Simulation summary

According to HSE06, a C dopant on an O site in cassiterite (SnO$_{2}$) (total magnetic moment 1 μB for q = +5 and 0 μB for q = +4, metastable configuration at q = +4) (remark: it has rearranged away from the named sites; one charge is never the lowest (negative U); the same atoms are lower as another defect; an unsure charge correction; from an extrapolated curve; such barriers missed their lab check, and real ones can be far lower) has a Marcus barrier for electron capture in charge state +5 of 0.15 eV and a Marcus activation energy for hole capture by the defect in charge state +4 of 0.06 eV. According to HISS, the Pt-Te pair (Pt$_{\mathrm{Si}}$–Te$_{\mathrm{Si}}$) in diamond cubic Si (Fd$\bar{3}$m) (total spin moment of 0 μB in the +2 charge state and 1 μB in the +1 charge state) (remark: such barriers missed their lab check, and real ones can be far lower) has a Marcus barrier for electron capture in charge state +2 of 1.34 eV, a classical hole capture barrier at charge +1 from the configuration coordinate diagram of 0.06 eV and a Marcus activation energy for hole capture by the defect in charge state +1 of 0.06 eV.